Computed values

formula  case  functional  remark  result
gaseous BClBr  name: bromochloroboron  binary-encounter-Bethe (BEB) theory on G0W0 levels//ωB97X-D3(BJ)  this method missed its lab check  maximum total ionisation cross section by electron impact 9.37 Å²
gaseous Ga(O)H  name: hydridooxogallium  binary-encounter-Bethe (BEB) theory on G0W0 levels//ωB97X-D3(BJ)  this method missed its lab check  maximum total ionisation cross section by electron impact 5.56 Å²
gaseous Sc(NEtMe)2(OH)  name: bis(ethylmethylamido)(hydroxo)scandium  binary-encounter-Bethe (BEB) theory on Hartree-Fock orbitals with an ωB97M-V threshold  not checked against measurements  maximum total ionisation cross section by electron impact 26.2 Å²; electron ionization (EI) cross-section peak energy 78 eV
gaseous MoH(CO)  name: carbonylhydridomolybdenum  binary-encounter-Bethe (BEB) theory on G0W0 levels//ωB97X-D3(BJ)  not checked against measurements  maximum total ionisation cross section by electron impact 9.86 Å²; electron ionization (EI) cross-section peak energy 70 eV
gaseous Ir(iPr-amd)(CO)2  name: dicarbonyl(N,N'-diisopropylacetamidinato)iridium  binary-encounter-Bethe (BEB) theory on G0W0 levels//ωB97X-D3(BJ)  not checked against measurements  maximum total ionisation cross section by electron impact 40.3 Å²; electron ionization (EI) cross-section peak energy 76 eV
gaseous TiH(vinyl)3  name: hydridotrivinyltitanium  binary-encounter-Bethe (BEB) theory on G0W0 levels//ωB97X-D3(BJ)  not checked against measurements  maximum total ionisation cross section by electron impact 21.2 Å²; electron ionization (EI) cross-section peak energy 70 eV
gaseous ZnCl(hmds)  name: (bis(trimethylsilyl)amido)chlorozinc  binary-encounter-Bethe (BEB) theory on Hartree-Fock orbitals with an ωB97M-V threshold  this method missed its lab check  maximum total ionisation cross section by electron impact 30.2 Å²
gaseous CCl2I2  name: dichlorodiiodomethane  binary-encounter-Bethe (BEB) theory on G0W0 levels//ωB97X-D3(BJ)  this method missed its lab check  maximum total ionisation cross section by electron impact 19.4 Å²
gaseous O2  name: oxygen  binary-encounter-Bethe (BEB) theory on G0W0 levels//ωB97X-D3(BJ)  this method missed its lab check  maximum total ionisation cross section by electron impact 2.86 Å²
gaseous Zn(EtCp)2  name: bis(ethylcyclopentadienyl)zinc  binary-encounter-Bethe (BEB) theory on G0W0 levels//ωB97X-D3(BJ)  this method missed its lab check  maximum total ionisation cross section by electron impact 38.5 Å²
gaseous Hacnac  name: 4-methylamino-3-penten-2-one  binary-encounter-Bethe (BEB) theory on G0W0 levels//ωB97X-D3(BJ)  this method missed its lab check  maximum total ionisation cross section by electron impact 20.1 Å²
gaseous SnMe3(CF3)  name: trimethyl(trifluoromethyl)tin  binary-encounter-Bethe (BEB) theory on Hartree-Fock orbitals with an ωB97M-V threshold  this method missed its lab check  maximum total ionisation cross section by electron impact 16.0 Å²